First-principles data

CaBi2F8 (I4/mmm)
functional: r2SCAN shifted to the HSE06 gap
direct absorption edge (α = 1 μm⁻¹): 6.36 eV
calculated optical absorption onset relative to Eg: 1.22 eV
direct absorption edge (α = 10 μm⁻¹): 6.78 eV
optical absorption coefficient for vertical transitions at a wavelength of 589 nm: 0.00 per μm
theoretical maximum power conversion efficiency of a 0.5 μm thick solar cell from direct absorption: 0.0 %

tetragonal SrScTiPt2 (I-4m2)
functional: DFT-r2SCAN
average QTAIM atomic volume of Sr: 19.2 Å^3
average QTAIM atomic volume of Sc: 11.5 Å^3
average QTAIM atomic volume of Ti: 12.6 Å^3
average QTAIM atomic volume of Pt: 33.6 Å^3

La3Au3Bi4 (I-43d)
functional: r2SCAN+rVV10
Bi quadrupolar coupling constant CQ (absolute value): 502 MHz
maximum bismuth nuclear quadrupole resonance (NQR) frequency: 83.6 MHz

monoclinic Y2ZnTiO6 (P21/c)
functional: DFT-r2SCAN
bulk elastic modulus: 185 GPa

triclinic C13H10Cl2O3 (P-1)
functional: r2SCAN+rVV10 shifted to the HSE06 gap
direct absorption edge (α = 1 μm⁻¹): 3.85 eV
calculated optical absorption onset relative to Eg: 0.02 eV
direct absorption edge (α = 10 μm⁻¹): 3.88 eV
optical absorption coefficient for vertical transitions at a wavelength of 589 nm: 0.00 per μm
theoretical maximum power conversion efficiency of a 0.5 μm thick solar cell from direct absorption: 0.2 %

tetragonal AcPtAl2Ge (I4mm)
functional: DFT-r2SCAN
lightness in the CIE L*a*b* color space: 78
redness (a*): -1
CIE b*: 2
chroma C*: 2

tetragonal FePt6Cu2 (P42/mnm)
functional: DFT-r2SCAN
minimum Fe–Pt interatomic distance: 2.61 angstrom
minimum Pt–Cu interatomic distance: 2.66 angstrom

Sr3Pt4Ge4 (Immm)
functional: DFT-r2SCAN
Drude plasma frequency: 3.80 eV
Fermi velocity vF (rms): 5.54 ×10⁵ m/s
ρ0λ product: 20.1 ×10⁻¹⁶ Ω m²
smallest intraband plasma frequency: 2.30 eV
maximum plasma energy ħω_p: 4.60 eV
resistivity scaling figure of merit ρλ for the best axis: 14.1 ×10⁻¹⁶ Ω m²

hexagonal Rb3K3Se4S2 (P-62m)
functional: DFT-HSE06
calculated E_gap: 1.87 eV

tetragonal ordered Li2Cd0.5Zn0.5Sn (P-4m2)
functional: DFT-HSE06
calculated band gap including spin-orbit coupling: 0.00 eV

tetragonal GdNpRu2 (P4/mmm)
functional: DFT-r2SCAN
saturation magnetization: 1.45 T
spin polarization at the Fermi level: 48 %

cubic La2CuZn (Fm-3m)
functional: DFT-r2SCAN
Drude plasma frequency: 4.66 eV
Fermi velocity vF (rms): 4.31 ×10⁵ m/s
ρ0λ product: 11.8 ×10⁻¹⁶ Ω m²

orthorhombic Pd5Ga3 (Pbam)
functional: DFT-r2SCAN
ρ × λ (worst axis): 21.0 ×10⁻¹⁶ Ω m²

monoclinic K3MnZr2Te6 (C2/m)
functional: r2SCAN+rVV10 shifted to the HSE06 gap
calculated optical absorption onset relative to Eg: 0.10 eV
direct absorption edge (α = 10 μm⁻¹): 1.25 eV
optical absorption coefficient for vertical transitions at a wavelength of 589 nm: 18 per μm
theoretical maximum power conversion efficiency of a 0.5 μm thick solar cell from direct absorption: 20.1 %

monoclinic C11H17N5O5 (C2)
functional: DFT-HSE06
calculated minimum direct band gap: 4.04 eV
calculated band gap including spin-orbit coupling: 4.04 eV

Ba3Sn4Bi4 (Immm), 119Sn Mössbauer spectrum
functional: r2SCAN+rVV10
Sn Mössbauer shift δ (w.r.t. CaSnO3 or SnO2): 2.57 mm/s
Mössbauer quadrupole splitting of tin: 0.51 mm/s
electric field gradient Vzz at Sn: -6.06 ×10²¹ V/m²
EFG asymmetry parameter η at the Sn site: 0.34